| crystal | symmetry | system | functional | result |
|---|---|---|---|---|
| La3Rh2In2Ga | Amm2 | - | DFT (PBEsol) | bulk modulus K 70 GPa |
| Li2Ba2SbBi | P-6m2 | substitutional selenium on the bismuth site (Se_Bi), 1 out of 4 | r2SCAN meta-GGA | energy of substitution -0.89 eV |
| Mg3CdS3Se | Pmmm | - | r2SCAN meta-GGA | mean atomic volume 19.0 Å³ per atom |
| Fe2Co2Ge | R-3m | - | r2SCAN+rVV10 | net spin moment 1.73 μ_B/atom |
| LiCrBr4 | - | sheet | DFT (PBEsol) | conduction band minimum below the vacuum level 5.22 eV |
| Ag2SbF8 | C2/m | (010) surface, 7.7 Å film | r2SCAN meta-GGA | E_vac − EF 7.43 eV |
| CaMgP | I4/mmm | - | MACE-MPA-0 (machine-learned potential) | elastic tensor component C44 38.84 GPa; Voigt-Reuss-Hill Poisson ratio ν_VRH 0.191; polycrystalline longitudinal sound velocity 6.519 km s⁻¹; polycrystalline transverse sound velocity 4.029 km s⁻¹; elastic Debye temperature θD 477.3 K |
| Au8Ag3In2 | Cmmm | neutral hydrogen at an interstitial site (H_i), 26-atom host supercell, chemical potentials taken from the elemental phases | PET-MAD-S 1.6 (machine-learned potential) | energy of formation 0.64 eV |
| Ga3Al4N3As4 | Imm2 | - | r2SCAN meta-GGA | E_f -0.46 eV/atom |
| Pt6Ni5Zn | Immm | - | PET-OMat-S (machine-learned potential) | E_f -0.17 eV/atom |
| BaCuCrTe3 | P21/m | neutral interstitial tellurium (Te_i), 24-atom host supercell, chemical potentials taken from the elemental phases | DFT (PBEsol) | energy of formation 0.84 eV |
| CoB | I41/amd | substitutional nickel on the cobalt site (Ni_Co), 1 out of 16 | r2SCAN meta-GGA | electronic density of states near the Fermi level (within about 0.4 eV) 0.572 states/eV per atom |